1. anatase-type ZrO₂ (100) surface (space group I4₁/amd), film 10.1 angstroms in thickness: PBE ionization potential (IP) 6.5 eV
2. alpha-cristobalite SiO2 (space group P41212), (001) surface, 5.3 Å film: LDA ionization potential (IP) 8.1 eV [observed: SiO2 (amorphous): ionisation energy 9.4 eV]